r2SCAN+rVV10 shifted to the HSE06 gap run on KAgHfSe2S in P21/m finished: index of refraction at 589 nm along a principal axis tilted 26° from a = 2.67, refractive index n for 589 nm light polarised at 45° to the c axis = 2.90, refractive index n along [010] at λ = 589 nm = 3.34
r2SCAN shifted to the HSE06 gap run on Ca2ZnRhO6 in P21/c, monoclinic finished: refractive index at 589 nm in a direction 8° from the b axis = 2.55, refractive index at 589 nm for light polarized almost perpendicular to the bc plane = 2.82, refractive index n for 589 nm light polarised at 8° to the c axis = 2.89
r2SCAN+rVV10 shifted to the HSE06 gap run on V(SH)S in P21/m, monoclinic finished: n(589 nm, E ⊥ ab) = 2.59, refractive index n along [010] at λ = 589 nm = 3.97, a-axis refractive index at 589 nm = 3.94
r2SCAN+rVV10 shifted to the HSE06 gap run on C14H12CoN2O10 in P-1, triclinic finished: index of refraction at 589 nm along a principal axis tilted 51° from a = 1.48, refractive index at 589 nm in a direction 23° from the b axis = 1.91, refractive index n for 589 nm light polarised at 35° to the c axis = 1.98
r2SCAN+rVV10 shifted to the HSE06 gap run on monoclinic As2Se3 in P21/c, monoclinic finished: refractive index n along [010] at λ = 589 nm = 3.29, index of refraction at 589 nm along a principal axis tilted 7° from a = 3.50, refractive index (589 nm, nearly ⊥ ab plane) = 3.80; vs measured: refractive index 3.24 (monoclinic, single crystal, at 632 nm, principal index n1, larger of two listed)
r2SCAN+rVV10 shifted to the HSE06 gap run on Bi3SeBr7 in P3m1, trigonal finished: refractive index at 589 nm (E ⊥ c) = 2.67, n (E ∥ c, λ = 589 nm) = 2.55
r2SCAN shifted to the HSE06 gap run on RbAsO2 in Pbcm, orthorhombic finished: a-axis refractive index at 589 nm = 1.70, refractive index n along [010] at λ = 589 nm = 1.83, n (E ∥ c, λ = 589 nm) = 1.81
r2SCAN+rVV10 shifted to the HSE06 gap run on C11H7Co2N3O7 in P-1, triclinic finished: index of refraction at 589 nm along a principal axis tilted 14° from a = 1.62, refractive index at 589 nm in a direction 31° from the b axis = 1.85, refractive index n for 589 nm light polarised at 38° to the c axis = 1.89
r2SCAN shifted to the HSE06 gap run on Ba2CrUS6 in C2/m, monoclinic finished: refractive index n for 589 nm light polarised at 58° to the c axis = 3.41, refractive index n along [010] at λ = 589 nm = 3.49, index of refraction at 589 nm along a principal axis tilted 22° from a = 3.52
r2SCAN shifted to the HSE06 gap run on Rb3La2YO6 in C2/m, monoclinic finished: n(589 nm, E ⊥ ab) = 1.82, a-axis refractive index at 589 nm = 1.90, refractive index n along [010] at λ = 589 nm = 1.90
r2SCAN shifted to the HSE06 gap run on Rb3CmO4 in P2/c, monoclinic finished: refractive index n for 589 nm light polarised at 19° to the c axis = 1.63, index of refraction at 589 nm along a principal axis tilted 38° from a = 2.12, refractive index n along [010] at λ = 589 nm = 2.17
r2SCAN+rVV10 shifted to the HSE06 gap run on C10H11N3O3 in Cc finished: index of refraction at 589 nm along a principal axis tilted 4° from a = 1.68, refractive index (589 nm, nearly ⊥ ab plane) = 1.96, refractive index n along [010] at λ = 589 nm = 2.26